the reaction HCHO* → CH2* + O* on Al-terminated RuAl(100) was studied in rev-vdW-DF2 (remark: not checked against measurements), where its reaction energy at infinite separation of the adsorbed species equals -0.47 eV.
the dissociation of adsorbed CH2CHNH2 into adsorbed CH2CHNH and H on the Al/Ni-terminated NiAl(110) surface was studied in rev-vdW-DF2 (remark: not checked against measurements), where its reaction energy at infinite separation of the adsorbed species equals -0.17 eV.
Within RPBE//r²SCAN+rVV10, the reaction Cl* + H* → HCl(g) (recombinative desorption) at neighbouring atoms of two dimers in one row (Ge-Cl and Ge-H) on otherwise clean 2×1-reconstructed Ge(001) under an in-plane strain of −3.0% (A = 2.41 nm² per surface cell) (remark: not checked against measurements; a state with two lone dangling bonds may have a lower, spin-polarized form) is found to have a reaction energy ΔE_r to the isolated products of 1.05 eV, a reaction energy to the adsorbed products, before desorption of 1.07 eV and an energy of desorption of the gaseous product of -0.02 eV.
The reaction CH3* + H* → CH4(g) (recombinative desorption) at two bonded surface atoms (Ga-CH3 and N-H) on otherwise clean GaN(10-10), with one Al atom in the nearest like top site that isn't bonded to the site (1.32 nm² cell) was studied in ωB97M-V//r²SCAN+rVV10 (remark: not checked against measurements), where its reaction energy ΔE_r to the isolated products equals 1.75 eV, its reaction energy to the adsorbed products, before desorption equals 1.47 eV and its energy of desorption of the gaseous product equals 0.28 eV.